{"compound": "2H-aluminum nitride", "system": "native aluminum interstitial, total magnetic moment 0 μB for q = +1 and 1 μB for q = 0", "method": "DD-r2SCAN + one-dimensional multiphonon theory with HSE06 coupling", "remark": "other routes probably dominate; such values missed their lab check badly, and real capture can be far faster", "direct multiphonon capture cross-section at 300 K (electron capture at charge +1) [cm²]": 3.1e-15}
{"compound": "aqueous cleavage of the Si-O bond of Si(OH)-O at a corner of the cube Si8O12, whose other corners bear H (a cluster model of SiO2) by HF with H3O⁺", "system": "3 extra explicit H2O, [preassociated etchant] = 1 M, associative mechanism", "method": "ωB97M-V/C-PCM//B3LYP-D4", "remark": "this method missed its lab check; the change with temperature is unreliable", "log10 of the Eyring rate per bond in s⁻¹ (80 °C, 1 mol/L of preassociated etchant)": -1.5}
{"compound": "α-cristobalite SiO2(101) with a single-silanol density of 4.9 nm⁻²", "system": "gain peak (mostly the bend of NH bonded to N and Ru) in the infrared difference spectrum (after less before, reacting groups only, field normal to the surface, 20 cm-1 line width) of the step O-Ru(EtCp)* + N2H4 → O-Ru(NHNH2)* + EtCpH (earlier: Ru(EtCp)(dmpd) binds at O-H and loses dmpd as Hdmpd; dmpd = 2,4-dimethylpentadienyl), 1.6 nm² supercell", "method": "r2SCAN+rVV10", "remark": "not checked against measurements; the product may have lower forms", "infrared intensity gained (per cell, as that of one line of the same height) [km/mol]": 4.5}
{"compound": "the reaction AlH2I* → AlHI* + H* on Al/Cu-terminated θ-CuAl2(101)", "method": "harmonic transition-state theory on RPBE//rev-vdW-DF2", "log10 of the forward rate constant in s⁻¹ (200 °C)": 11.3, "log10 of the forward rate constant in s⁻¹ (300 °C)": 11.6, "log10 of the forward rate constant in s⁻¹ (400 °C)": 11.8, "log10 of the backward rate constant in s⁻¹ (300 °C, per site at unit coverages)": 9.4, "log10 of the reaction probability per collision from the gas (300 °C)": 0.0}